compound & space group & method & remark & mixing energy relative to PdF$_{4}$ and PtF$_{4}$ in the I41md structure [meV atom⁻¹] \\
\hline
PdPtF$_{8}$ & No. 44 & rSCAN & doubtful: it includes the strain energy of another functional's geometry & -6.440 \\